Computed values

[r2SCAN+rVV10] Ga2LiSbSn (space group R3m): volumetric mass density = 5.30 g/cm^3, energy above the convex hull of competing phases = 52 meV per atom, atomization energy per atom = 3.01 eV per atom
[r2SCAN0] SrSiO3 (space group Pm-3m): calculated electronic band gap = 6.42 eV